## amorphous In-Zn-O with In:Zn = 1:3, Zn atom (bonded to 4 O at 1.93 to 1.98 Å) (the lower in coupling of 2 such), sample 2, generated by quenching, no defect introduced
r²SCAN results
remark: such values missed their lab check; a learned potential made the glass
⁶⁷Zn quadrupolar coupling constant C_Q: -12.7 MHz
asymmetry parameter η of the electric field gradient tensor: 0.74

## Ni(111) (FM state) with Zn on one Ni site 2.0 Å deep
BEEF-vdW on rescaled rev-vdW-DF2 geometries results
remark: the same calculation in rev-vdW-DF2 missed its lab check on pure metals
Zn_Ni defect formation energy (μ_Zn from solid Zn, μ_Ni from ferromagnetic bulk Ni): -0.45 eV
E_seg (vs. equivalent site 4.0 Å deep, negative when this site is preferred): -0.07 eV

## a-InGaZnO4 (cooling rate 270 K/ps), O atom (bonded to 1 In and 2 Ga; 1.62 Å from the defect) at an O vacancy (charge +2; the missing O was bonded to 2 In and 1 Ga; nearest metals Ga at 1.9 Å, In at 2.4 Å, In at 2.6 Å, Ga at 3.5 Å and Ga at 3.5 Å)
r²SCAN results
remark: such values missed their lab check; a learned potential made the glass
¹⁷O C_Q: 4.21 MHz
asymmetry parameter η of the electric field gradient tensor: 0.70

## gas-phase dissociative ionization e⁻ + BaMe2 → BaMe + CH3⁺ + 2 e⁻
PBE0-D3(BJ)//ωB97X-D3(BJ) results
remark: not checked against measurements
0 K thermochemical threshold energy: 11.96 eV

## hydroxylated ZrO2(-111) in the monoclinic phase, with 4.5 bridging OH/nm², MoOF4 adsorbed, surface cell area 1.33 nm², p = 10 Pa
transition-state theory on ωB97M-V//r²SCAN+rVV10 results
remark: not checked against measurements; includes a rearrangement of the surface
log10 θ_mol,eq (fractional, non-reactive) at 250 °C: 0.0

## isolated Mn⁰–As⁰ atom pair, head-on impact, CM-frame energies, lowest electronic state obtained
scalar-relativistic PBE0 results
remark: not checked against measurements
minimum approach distance at an energy of 1 eV: 1.811 angstrom
minimum approach distance at an energy of 3 eV: 1.697 angstrom
minimum approach distance at an energy of 10 eV: 1.498 angstrom
minimum approach distance at an energy of 30 eV: 1.273 angstrom
minimum approach distance at an energy of 100 eV: 1.009 angstrom
minimum approach distance at an energy of 300 eV: 0.779 angstrom

## amorphous Al2O3 with 7.2 OH per nm², isopropoxodimethylaluminium adsorbed on a full inhibitor layer of acetic acid (bound by AcOH + OH* → C2H3O2* + H2O; 5.4 per nm²), 1.11 nm² cell
rev-vdW-DF2//r²SCAN+rVV10 results
remark: not checked against measurements; one patch of a glass that a learned potential made; the reference layer relaxed to a lower form; the slab has a lower form
molecular E_ads, negative for exothermic adsorption: -1.28 eV

## Ag7Ca2 (Cmcm), r2SCAN-relaxed structure, b < a < c
HSE06 results
Sharvin conductance per unit area through the (001) plane: 0.487 ×10¹⁵ S/m²
Sharvin conductance per unit area through the (100) plane: 0.451 ×10¹⁵ S/m²
Sharvin conductance per unit area through the (010) plane: 0.438 ×10¹⁵ S/m²
Sharvin conductance per unit area through the (110) plane: 0.442 ×10¹⁵ S/m²
Sharvin conductance per unit area through the (101) plane: 0.469 ×10¹⁵ S/m²
Sharvin conductance per unit area through the (011) plane: 0.451 ×10¹⁵ S/m²

## silicon-rich hydrogenated amorphous silicon nitride (SiN:H) with 13% H (modelled as Si52N56H16), reaction Si-N + HF → Si-F + H-N of one molecule with one Si-N bond, at one 1.79 Å bond picked for a low product, with the attacked Si bonded to 3 N and 1 Si, and the leaving N to 3 Si at angles of 111° and 128° to the bond
r²SCAN+rVV10 results
remark: not checked against measurements; the glass is a bond-switching model
insertion energy of the intact molecule from the gas phase to a site beside the bond in the empty glass: -0.31 eV

## non-crystalline In–Ga–Zn oxide with [In]:[Ga]:[Zn] = 2:1:1, H atom (of a hydroxyl; nearest O at 0.968 and 2.67 Å; its O has In at 2.13 Å (which has 4 O), In at 2.39 Å (6 O), In at 2.57 Å (6 O)) at interstitial H (charge +1; as a hydroxyl; nearest metals In at 2.6 Å, In at 2.8 Å, In at 2.8 Å, In at 3.0 Å and Ga at 3.1 Å)
r²SCAN results
remark: such values missed their lab check, which had only other elements; a learned potential made the glass
nuclear quadrupole coupling constant C_Q of ²H: 0.298 MHz
asymmetry parameter η of the electric field gradient tensor: 0.06

## the gas-phase dissociative electron attachment e⁻ + MoCpH2 → MoCpH⁻ + H
CCSD(T)//ωB97X-D3(BJ) results
remark: not checked against measurements
0 K thermochemical threshold energy: 1.85 eV

## TiO2:Ga (rutile, 2 Ga_Ti + 1 V_O in 8 f.u.), coherent (101) epitaxy on RuO2, most stable of the configurations tested, P1, ideal rutile setting, single-domain state at 0 K, strain held fixed
PBEsol results
remark: the same calculation in r2SCAN+rVV10 missed its lab check; for one orientation of the dopants; undoped rutile TiO2 comes out much too soft
ΔD/(ε0 ΔE) normal to the film between E = ±1 MV/cm: 86.4
P_ind normal to the film (E = 1 MV/cm, stiffer sense): 6.88 μC/cm2
ESD (1 MV/cm, field normal to film, stiffer sense): 3.35 J/cm³